DFT results

vdW-DF2 run on SbGaP2 (space group P3m1, No. 156), at 6 GPa finished: volume per atom = 25.6 Å³ per atom